spinel MnO₂, (001) surface, 4.0 Å film / PBEsol+DMFT (remark: not the ground state) / maximum long-time d-shell magnetic moment in the paramagnetic phase 2.874 μB / highest instantaneous on-site magnetic moment of the d electrons 3.095 μB
Rh₇Co [Fm-3m] / PBEsol+DMFT (remark: not the ground state) / maximum long-time d-shell magnetic moment in the paramagnetic phase 1.073 μB / highest instantaneous on-site magnetic moment of the d electrons 1.748 μB
Ti₂Pd₂Sn [R-3m], (0001) surface, 4.7 Å film / PBEsol+DMFT / maximum long-time d-shell magnetic moment in the paramagnetic phase 0.469 μB / highest instantaneous on-site magnetic moment of the d electrons 1.709 μB / quasiparticle mass enhancement 1/Z 1.326
TaNb₂WS₈ [Pmm2] / PBEsol+DMFT / maximum long-time d-shell magnetic moment in the paramagnetic phase 0.244 μB / highest instantaneous on-site magnetic moment of the d electrons 1.695 μB
ordered Zr₀.₇₅Ti₀.₂₅Sb₀.₅As₀.₅ [P3m1], neutral antisite antimony on the titanium sublattice (Sb_Ti), 32-atom cell / PBEsol+DMFT / maximum long-time d-shell magnetic moment in the paramagnetic phase 0.178 μB / highest instantaneous on-site magnetic moment of the d electrons 1.647 μB
FeWO4Cl [P4/nmm], neutral W vacancy, 28-atom cell / PBEsol+DMFT (remark: not the ground state) / maximum long-time d-shell magnetic moment in the paramagnetic phase 3.287 μB / highest instantaneous on-site magnetic moment of the d electrons 3.489 μB
VCo₃Ni₃ [P6₃/m] / PBEsol+DMFT / maximum long-time d-shell magnetic moment in the paramagnetic phase 0.724 μB / highest instantaneous on-site magnetic moment of the d electrons 1.914 μB / quasiparticle mass enhancement 1/Z 2.124
Mo4AlS8 [I-4m2], (001) surface, 9.7 Å film / PBEsol+DMFT / maximum long-time d-shell magnetic moment in the paramagnetic phase 0.227 μB / highest instantaneous on-site magnetic moment of the d electrons 1.699 μB / quasiparticle mass enhancement 1/Z 1.232
ZrTiSi2Se2 [P4mm] / PBEsol+DMFT / maximum long-time d-shell magnetic moment in the paramagnetic phase 0.000 μB / highest instantaneous on-site magnetic moment of the d electrons 1.569 μB
monoclinic AlNbO₄, manganese replacing aluminum (Mn_Al), 1 in 6 / PBEsol+DMFT / maximum long-time d-shell magnetic moment in the paramagnetic phase 3.863 μB / highest instantaneous on-site magnetic moment of the d electrons 3.947 μB
Mn₃N, (11-20) slab, about 8 Å thick, with Fe for the outermost Mn / PBEsol+DMFT / maximum long-time d-shell magnetic moment in the paramagnetic phase 2.269 μB / highest instantaneous on-site magnetic moment of the d electrons 2.605 μB
L12 PtNi3 [Pm-3m] / PBEsol+DMFT / maximum long-time d-shell magnetic moment in the paramagnetic phase 0.324 μB / highest instantaneous on-site magnetic moment of the d electrons 1.056 μB
ordered Mo₀.₅W₀.₅IrRh₃Ni₃ [I-42m] / PBEsol+DMFT / maximum long-time d-shell magnetic moment in the paramagnetic phase 0.195 μB / highest instantaneous on-site magnetic moment of the d electrons 1.798 μB / quasiparticle mass enhancement 1/Z 1.331
MnCu2Ga [Fm-3m], (110) surface, 8.3 Å film / PBEsol+DMFT / maximum long-time d-shell magnetic moment in the paramagnetic phase 3.830 μB / highest instantaneous on-site magnetic moment of the d electrons 3.913 μB
MnPt₇Si₂ [I4/mmm] / PBEsol+DMFT (remark: not the ground state) / maximum long-time d-shell magnetic moment in the paramagnetic phase 4.095 μB / highest instantaneous on-site magnetic moment of the d electrons 4.182 μB
Fe3Co2Pt7Ni2 [P4/mmm], Al substituting for Pt (next to 8 Co and 4 Pt), 14.3% Al / PBEsol+DMFT / maximum long-time d-shell magnetic moment in the paramagnetic phase 2.601 μB / highest instantaneous on-site magnetic moment of the d electrons 2.833 μB
CsCl-type CoSi [Pm-3m], vanadium replacing cobalt, 1 in 16 / PBEsol+DMFT / maximum long-time d-shell magnetic moment in the paramagnetic phase 0.400 μB / highest instantaneous on-site magnetic moment of the d electrons 1.755 μB
CoCrP2 [Pmc21], (010) surface, 11.5 Å film / PBEsol+DMFT / maximum long-time d-shell magnetic moment in the paramagnetic phase 0.805 μB / highest instantaneous on-site magnetic moment of the d electrons 2.101 μB / quasiparticle mass enhancement 1/Z 1.733
V₂Sn₃S₁₀ [C2/m], two-dimensional crystal, 2 layers / PBEsol+DMFT / maximum long-time d-shell magnetic moment in the paramagnetic phase 0.833 μB / highest instantaneous on-site magnetic moment of the d electrons 1.898 μB / quasiparticle mass enhancement 1/Z 1.667
NbTe₃ [P2₁/m] / PBEsol+DMFT / maximum long-time d-shell magnetic moment in the paramagnetic phase 0.170 μB / highest instantaneous on-site magnetic moment of the d electrons 1.758 μB / quasiparticle mass enhancement 1/Z 1.093
Co₂Si₃ [P-3m1], (0001) surface, 4.6 Å film / PBEsol+DMFT / maximum long-time d-shell magnetic moment in the paramagnetic phase 0.152 μB / highest instantaneous on-site magnetic moment of the d electrons 1.329 μB / quasiparticle mass enhancement 1/Z 1.243
Mn₆InGa₃Al₂ [Cm] / PBEsol+DMFT / maximum long-time d-shell magnetic moment in the paramagnetic phase 3.021 μB / highest instantaneous on-site magnetic moment of the d electrons 3.289 μB
Pb₂TiNbO₆ [P4/mmm], zirconium replacing titanium (Zr_Ti), 1 in 4 / PBEsol+DMFT / maximum long-time d-shell magnetic moment in the paramagnetic phase 0.204 μB / highest instantaneous on-site magnetic moment of the d electrons 1.474 μB
LiRuBi₂O₆ [P2₁/c], neutral lithium monovacancy (V_Li), 40-atom cell / PBEsol+DMFT (remark: not the ground state) / maximum long-time d-shell magnetic moment in the paramagnetic phase 2.105 μB / highest instantaneous on-site magnetic moment of the d electrons 2.491 μB